Computed values

hydroxylated α-cristobalite SiO2(101) (single silanols, 4.9 OH/nm²), band of the C-H stretch of CH2 bonded to C and N (the higher in wavenumber of 2 such; one mode per cell) at the reacting site before the step O-Hf(NEtMe)(OH)2* + H2O → O-Hf(OH)3* + HNEtMe (earlier: Hf(NEtMe)4 binds at O-H and loses NEtMe as HNEtMe, then H2O replaces the grafted group's NEtMe with OH, releasing HNEtMe (twice)), 1.6 nm² cell by rev-vdW-DF2 -> mean length of the stretching bonds 1.103 Å